Benchmark for NaLaP2O7 (Pnma)

Density
- calculated, DFT (r2SCAN): 3.8 g/cm³
- experiment: 3.81 g/cm³ (single crystal, calculated from X-ray cell, X-ray diffraction)